Simulation summary

Task: estimate the PBEsol result for Mg2AgPd2Sn (C2/m).
Answer: mean density of states in a window of roughly ±0.4 eV centred on EF 0.304 states/eV per atom and max. Γ phonon freq. (computed cell) 266.5 1/cm

Task: estimate the MS-B86bl result for CaPdRhGe2 (I-4m2).
Answer: mean density of states in a window of roughly ±0.2 eV centred on EF 0.544 states/eV per atom

Q: What does PET-MAD-S 1.6 (machine-learned potential) give for orthorhombic Hf2TaIrO8 (Cmm2, No. 35)?
A: The bulk modulus B is 229 GPa.

Q: What does r²SCAN give for Y2InCu3O6 (C2/m)?
A: The theoretical density is 5.413 g/cm^3, the nearest-neighbor distance averaged over all atoms is 1.923 Å, the cell parameter a is 6.001 Å, the unit cell dimension b is 10.39 Å, the c lattice constant is 6.042 Å and the conventional unit cell angle β is 109.4 deg.

Task: estimate the r²SCAN result for VW (Fd-3m) (-0.75% biaxial strain in the (111) plane).
Answer: cell parameter a 6.146 Å, theoretical density 13.44 g/cm^3, nearest-neighbor distance averaged over all atoms 2.649 Å, minimum distance from W to its nearest neighbors 2.650 Å, distance from W to its farthest first-shell neighbor 2.693 Å and strain component in the direction normal to (111) 1.053 %

Task: estimate the HSEsol result for Cu2Sb-type manganese aluminum germanide (remark: doubtful; without LO-TO splitting).
Answer: highest Γ-point phonon frequency 334 1/cm

Task: estimate the PBEsol result for NbMo5PtAg (Pmm2).
Answer: atomic volume 16 Å³ per atom

Task: estimate the PET-OMat-S (machine-learned potential) result for HfCo2Ag (P4/mmm).
Answer: lowest zone-centre optic mode frequency (negative when imaginary) 112.0 1/cm

Q: What does LDA give for rhombohedral CdS (cadmium monosulfide) (R3m, No. 160) (biaxially strained by +0.75% in the (0001) plane)?
A: The calculated smallest direct gap is 1.202 eV.
In experiments on unstrained CdS (P63mc), the band gap is 2.4 eV (295 K).

Task: estimate the HSE06 result for orthorhombic LaAu2ZnGa (F222, No. 22).
Answer: atomic volume 21 Å³ per atom

Task: estimate the HSE06 result for graphite (carbon) (P63/mmc, No. 194) (uniaxial strain ε = +2% along [1-100]).
Answer: calculated Eg 0.0 eV
In experiments on unstrained C (graphite, P63/mmc), the band gap is 0.0 eV (0 K).

Task: estimate the r²SCAN result for rhombohedral Al4GaPAs4 (R3m, No. 160).
Answer: atomic volume 22 Å³ per atom